Computed values

HSE06 on r2SCAN geometries run on underdense amorphous InGaZnO4 of density 4.75 g/cm³, O atom (bonded to 2 In, 1 Ga and 1 Zn; 3.06 Å from the defect) at interstitial H (charge -1; as a hydroxyl; nearest metals Zn at 2.5 Å, In at 2.6 Å, Zn at 2.6 Å, In at 3.0 Å and Zn at 3.0 Å) (remark: such values missed their lab check; a learned potential made the glass; it may ionize in a larger cell; metals trap two of the electrons, and in HSE06 such forms are almost never as stable as charge +1) finished: quadrupole coupling C_Q of ¹⁷O = -2.87 MHz